{"compound": "Sc2LaAlO6", "space_group": "R3", "system": "Sn substituting for Al, 1 in 4", "method": "PBE", "substitution energy E_sub [eV]": 4.3}
{"compound": "Zr3ClF5", "system": "free-standing 2D crystal", "method": "PBEsol", "average nearest-neighbor distance [angstrom]": 2.269, "thickness d from the bottommost to the topmost atom [angstrom]": 3.221, "a [angstrom]": 5.354, "average distance between Cl and its 3 nearest neighbours [angstrom]": 2.580, "average distance between F and its 3 nearest neighbours [angstrom]": 2.236}
{"compound": "Ge2SiN4", "space_group": "P21/m", "system": "(010) surface, 6.0 Å film", "method": "HSE06@PBE", "theoretical min. direct gap [eV]": 2.688}
{"compound": "W4MoN5", "space_group": "P-6m2", "system": "B substituting for N (site 1 of 3), 1 in 20", "method": "r2SCAN", "a [angstrom]": 2.871, "unit-cell edge length c [angstrom]": 14.41, "mean dopant–neighbour distance over the 6 closest atoms [angstrom]": 2.197, "per-atom volume change ΔV/V0 [%]": 0.535}
{"compound": "BaSnPCl", "space_group": "R3m", "system": "sheet, 2 layers", "method": "LDA", "remark": "doubtful", "IP [eV]": 4.0}
{"compound": "w-AlN", "expt.": "a = 3.112, c = 4.981 Å (wurtzite)", "method": "PBEsol", "a [angstrom]": 3.115, "unit-cell edge length c [angstrom]": 4.989}
{"compound": "CSi3(11-20) surface", "space_group": "#160", "system": "9.9 Å slab", "method": "PBEsol", "surface energy γ [J m⁻²]": 1.0}
{"compound": "ilmenite-type LiTaO3(0001) surface", "space_group": "#148", "system": "19.3 Å slab", "expt.": "bulk LiTaO3 (R3c): band gap 4.8 eV", "method": "HSE06@PBE", "theoretical electronic band gap [eV]": 6.3}
{"compound": "WCoAl(0001) surface", "space_group": "#151", "system": "6.4 Å slab", "method": "PET-MAD-S 1.6 (machine-learned potential)", "surface energy γ [J m⁻²]": 1.9}
{"compound": "GeSb2SeTe3", "space_group": "#160", "method": "LDA", "remark": "doubtful: it includes the strain energy of another functional's geometry", "ΔHf [eV per atom]": -0.1}
{"compound": "MoSeTe", "space_group": "#164", "system": "free-standing 2D crystal, 1 ML", "method": "HSE06@PBE", "remark": "doubtful", "conduction band minimum below the vacuum level [eV]": 3.8}
{"compound": "GaN", "system": "(10-10)-oriented slab, approximately 14 Å thick", "method": "r2SCAN", "IP [eV]": 5.9}
{"compound": "willemite-II Si3N4", "system": "neutral N vacancy (V(N)), supercell size: 28 atoms", "expt.": "undoped Si3N4 (amorphous): band gap 5.0 eV (stoichiometric)", "method": "HSEsol", "theoretical max. energy gap near EF [eV]": 2.414, "theoretical energy separation between the highest filled and lowest empty states [eV]": 0.000, "total magnetization of the cell [μ_B]": 1, "largest atomic spin magnetic moment [μ_B]": 0.096}
{"compound": "L12 PtNi3", "expt.": "a = 3.67 Å (cP4)", "method": "PBE", "a [angstrom]": 3.656, "mass per unit volume [g/cm³]": 12.61, "average nearest-neighbor distance [angstrom]": 2.585, "closest atom–atom distance [angstrom]": 2.585}
{"compound": "CdHg2Zn2Te5(0 1 0) surface", "space_group": "#8", "system": "6.6 Å slab", "method": "PET-OMat-S (machine-learned potential)", "surface energy γ [J m⁻²]": 0.2}
{"compound": "Cu2InAlSe4", "space_group": "#164", "method": "PBE", "a [angstrom]": 3.947, "unit-cell edge length c [angstrom]": 14.73, "mass per unit volume [g/cm³]": 4.884, "average nearest-neighbor distance [angstrom]": 2.370, "closest atom–atom distance [angstrom]": 2.263}